Calculated properties

Within r2SCAN+rVV10, BaScSi [P4/nmm] is found to have a plasma frequency along a of 2.12 eV, a plasma frequency along b of 2.12 eV, a plasma frequency along c of 2.04 eV and a highest plasma frequency of any direction of 2.12 eV.
Within r2SCAN, CaBiTiNbO6 [R3] is found to have a volume of 12.1 Å³/atom.
CmVO4 [I41/a] was studied in r2SCAN+U, where its bulk modulus equals 145 GPa.
molybdenum trioxide [R-3] (temperature: 900, bands: hse06, carriers: electrons, doping: 19) was studied in perturbation theory (r2SCAN), where its electronic permittivity, as AMSET was given it equals 5.2.
mercury telluride [F-43m] (temperature: 300) was studied in Boltzmann equation in the hybrid HSE06, where its mean width of the phonons, as a share of their frequency, at 300 K by the Boltzmann equation in HSE06 equals 4.92 % and its share of the lattice thermal conductivity that is tunnelling between modes at 300 K by the Boltzmann equation in HSE06 equals 2.96 %.
Within r2SCAN+rVV10, a (001) slab of BLi2 [Cmcm] is found to have a work function of 2.66 eV.
Within r2SCAN, NaCaI3 [R-3] is found to have an energy of formation of -1.70 eV/atom.
Pt5AgP [P4/mmm] was studied in HSE06, where its calculated band gap equals 0.00 eV.
C6K [P6/mmm] was studied in r2SCAN, where its shear modulus equals 74 GPa and its Young's modulus equals 183 GPa.
Within r2SCAN, CTeY2 [Fd-3m] is found to have a density of 5.86 g/cm³, an energy above competing phases of 77 meV/atom, a cohesive energy of 5.55 eV/atom and a states at Fermi level of 0.06 per eV per atom.
Ag5Cd4Ga9Te20 [R3] was studied in r2SCAN+rVV10, where its density equals 5.95 g/cm³ and its cohesive energy equals 2.91 eV/atom.
Bi2NiO6Ti [R3] (double counting: following, bands: r2scan, kelvin: 600, wavelength: 633) was studied in r2SCAN+DMFT at 600 K with no U on the anions, paramagnetic, at long wavelengths, where its long-wave refractive index by DMFT equals 2.60.